Simulation summary

## monoclinic ZrO2 (space group P2_1/c), La–Ta defect pair (La_Zr–Ta_Zr), charge +1, spin 1/2, about C1 symmetry, nucleus: Zr with 7 O at 2.01 to 2.38 Å, 2.22 Å from the atom with the most spin
r2SCAN on HSE06 geometries results
remark: not checked against measurements; a lower, rearranged state exists
quadrupole coupling eQVzz/h of ⁹¹Zr: 27.8 MHz